At the DFT (r2SCAN) level, Zn3CdO4 [P-43m, cubic] (remark: doubtful: it includes the strain energy of another functional's geometry) shows an E_mix (ref. CdO and ZnO, both F-43m) of 24.10 meV atom⁻¹.